Computed values

According to r2SCAN, K$_4$Hf$_5$O$_{12}$ (P$\bar{3}$m1) (remark: has imaginary modes) has a frequency of the highest phonon mode of 898 cm^-1.